Computed values

Within HSE, tetragonal tantalum tungsten oxide Ta2WO6 [P42/mnm, #136] (remark: doubtful: it includes the strain energy of another functional's geometry) is found to have a formation energy per atom of -2.37 eV atom⁻¹. chalcopyrite CdSnP2 [I-42d] was studied in HSE, where its formation energy per atom equals -0.15 eV atom⁻¹. In the lab, it shows a formation enthalpy of -89.8 kJ/mol. Within PET-OMat-S (machine-learned potential), YCo9Si2 [I41/amd] is found to have a formation energy per atom of -0.32 eV atom⁻¹. monoclinic In6AlGaAs2Sb6 [Cm, #8] was studied in GGA-PBEsol, where its formation energy per atom equals -0.09 eV atom⁻¹. trigonal molybdenum silicide Mo2Si [P-31m, #162] was studied in r²SCAN, where its formation energy per atom equals 0.28 eV atom⁻¹. A sheet of monoclinic titanium tin tantalum sulfide TiSn2TaS8 [P2/m, #10] (thickness 1 layer) was studied in rVV10, where its formation energy per atom equals -0.77 eV atom⁻¹. cubic HfIrCoAl intermetallic [F-43m, #216] was studied in vdW-DF-cx (remark: doubtful: it includes the strain energy of another functional's geometry), where its formation energy per atom equals -0.80 eV atom⁻¹. orthorhombic ZrIr6Al5 intermetallic [Cmmm, #65] was studied in r²SCAN, where its formation energy per atom equals -1.01 eV atom⁻¹.